Calculated properties

| compound | case | functional | remark | result |
|---|---|---|---|---|
| Al on Ga's site with added H near the interface of amorphous SiO2 on β-Ga2O3(-201) | site 2.5 Å deep in the β-Ga2O3 layer from interface 1 | r2SCAN meta-GGA | one site in one model; a metastable level in HSE06; involves a charge at which the stack's own anions bond to each other; its depth differs with its charge; the same calculation in HSE06 missed its lab check | E(+3/+2) − EV(β-Ga2O3) 0.21 eV |
| oxygen vacancy (V_O) in the vicinity of the β-Ga2O3(-201)/amorphous Al2O3 interface | site with 3 Ga nearest neighbours, 1.1 Å into β-Ga2O3 from interface 1 | HSE06 hybrid DFT | one site in one model; a metastable level; this method missed its lab check | E(+1/0) − EV(β-Ga2O3) 1.99 eV; transition level below conduction band of β-Ga2O3 (+1/0) 2.21 eV; +1/0 CTL referenced to the VBM of amorphous Al2O3 1.30 eV; EC − Et (+1/0, a-Al2O3) 4.14 eV |